r2SCAN on HSE06 geometries predicts that the Au interstitial (Au<sub>i</sub>) in 4H-silicon carbide (4H polytype, charge 0, spin 1/2, about C1 symmetry, nucleus: Si with 2 C at 1.79 to 1.83 Å, 1 Au at 2.15 Å and 2 Si at 2.45 to 2.49 Å, with the most spin) (remark: this charge is never the stable one; the isotropic part lacks core polarization) has an isotropic ²⁹Si hyperfine coupling a of -427 MHz and an axial ²⁹Si hyperfine coupling b (A∥ = a + 2b) of -48.9 MHz.
DD-PBE0 on HSE06 geometries gives the Li–B complex (Li<sub>i</sub>–B<sub>Si</sub>) in α-quartz silicon dioxide (P3<sub>2</sub>21) (charge +1, spin 1/2, about C1 symmetry, nucleus: Si with 4 O at 1.59 to 1.67 Å, 1.67 Å from the atom with the most spin) (remark: the isotropic part lacks core polarization) an isotropic ²⁹Si hyperfine coupling a of 35.7 MHz and an axial ²⁹Si hyperfine coupling b (A∥ = a + 2b) of -0.78 MHz.
HSE predicts that the Hf–B complex (Hf<sub>Si</sub>–B<sub>Si</sub>) in β-silicon nitride (charge 0, spin 1/2, about Cs symmetry, nucleus: Si with 4 N at 1.73 to 1.75 Å, 3.31 Å from the atom with the most spin, mean of 2 alike) (remark: the isotropic part lacks core polarization) has an isotropic ²⁹Si hyperfine coupling a of 3.63 MHz and an axial ²⁹Si hyperfine coupling b (A∥ = a + 2b) of -0.43 MHz.
r2SCAN on HSE06 geometries gives the Bi–Au complex (Bi<sub>Si</sub>–Au<sub>Si</sub>) in diamond cubic silicon (Fd-3m) (charge -1, spin 1/2, about C1 symmetry, nucleus: Si with 4 Si at 2.36 to 2.37 Å, 5.93 Å from the atom with the most spin) (remark: the isotropic part lacks core polarization) an isotropic ²⁹Si hyperfine coupling a of -19.3 MHz and an axial ²⁹Si hyperfine coupling b (A∥ = a + 2b) of -3.47 MHz.
HSE predicts that the Si–Hf complex (Si<sub>Al</sub>–Hf<sub>Al</sub>) in w-aluminum nitride (charge -1, spin 1/2, about Cs symmetry, nucleus: Si with 3 N at 1.85 to 1.87 Å and 1 Hf at 2.58 Å, part of the defect, 2.58 Å from the atom with the most spin) (remark: the isotropic part lacks core polarization) has an isotropic ²⁹Si hyperfine coupling a of 126 MHz and an axial ²⁹Si hyperfine coupling b (A∥ = a + 2b) of -10.8 MHz.
PBEsol on HSE06 geometries predicts that Ni on Si's site in zinc-blende SiGe (F-43m) (an ordered alloy, charge +1, spin 1/2, about C3v symmetry, nucleus: Si with 4 Ge at 2.39 to 2.41 Å, 3.94 Å from the atom with the most spin, mean of 3 alike) (remark: sensitive to the k-mesh; the isotropic part lacks core polarization) has an isotropic ²⁹Si hyperfine coupling a of -19.0 MHz and an axial ²⁹Si hyperfine coupling b (A∥ = a + 2b) of -4.24 MHz.
r2SCAN on HSE06 geometries gives the Si–Ca complex (Si<sub>Al</sub>–Ca<sub>Al</sub>) in alpha-aluminum oxide (charge +1, spin 1/2, about C1 symmetry, nucleus: Si with 6 O at 1.80 to 1.84 Å, part of the defect, 5.28 Å from the atom with the most spin) (remark: the isotropic part lacks core polarization) an isotropic ²⁹Si hyperfine coupling a of 0.50 MHz and an axial ²⁹Si hyperfine coupling b (A∥ = a + 2b) of -0.14 MHz.
HSE gives the Sr–Si complex (Sr<sub>La</sub>–Si<sub>La</sub>) in hexagonal lanthana (charge +1, spin 1/2, about C1 symmetry, nucleus: Si with 4 O at 1.65 to 1.67 Å, part of the defect, 3.4 Å from the atom with the most spin) (remark: a lower, rearranged state exists; the isotropic part lacks core polarization) an isotropic ²⁹Si hyperfine coupling a of 2.68 MHz and an axial ²⁹Si hyperfine coupling b (A∥ = a + 2b) of -0.43 MHz.
DD-PBE0 on HSE06 geometries predicts that Si on C's site next to a vacancy of C in C (Fd-3m) (charge +1, spin 1/2, about C2h symmetry, nucleus: Si with 6 C at 1.98 to 2.00 Å, part of the defect, 1.98 Å from the atom with the most spin) (remark: the isotropic part lacks core polarization) has an isotropic ²⁹Si hyperfine coupling a of 86.3 MHz and an axial ²⁹Si hyperfine coupling b (A∥ = a + 2b) of 1.87 MHz.
r2SCAN on HSE06 geometries predicts that Sc at the Si position (Sc<sub>Si</sub>) in disilicon dinitride oxide (Cmc2<sub>1</sub>) (charge 0, spin 1/2, about C1 symmetry, nucleus: Si with 1 O at 1.61 Å and 3 N at 1.71 to 1.75 Å, 1.75 Å from the atom with the most spin) (remark: the isotropic part lacks core polarization) has an isotropic ²⁹Si hyperfine coupling a of 27.0 MHz and an axial ²⁹Si hyperfine coupling b (A∥ = a + 2b) of 0.11 MHz.
r2SCAN on HSE06 geometries predicts that the vacancy–Si complex (V<sub>Ga</sub>–Si<sub>As</sub>) in zincblende gallium(III) arsenide (charge -1, spin 1/2, about Cs symmetry, nucleus: Si with 3 Ga at 2.40 Å, part of the defect, 4.15 Å from the atom with the most spin) (remark: this charge is never the stable one; the isotropic part lacks core polarization) has an isotropic ²⁹Si hyperfine coupling a of -2.28 MHz and an axial ²⁹Si hyperfine coupling b (A∥ = a + 2b) of 0.92 MHz.
DD-PBE0 on HSE06 geometries predicts that the P–Al complex (P<sub>Si</sub>–Al<sub>Si</sub>) in zircon-type ZrSiO<sub>4</sub> (charge +1, spin 1/2, about Cs symmetry, nucleus: Si with 4 O at 1.63 Å, 3.32 Å from the atom with the most spin) (remark: the isotropic part lacks core polarization) has an isotropic ²⁹Si hyperfine coupling a of 1.37 MHz and an axial ²⁹Si hyperfine coupling b (A∥ = a + 2b) of -0.33 MHz.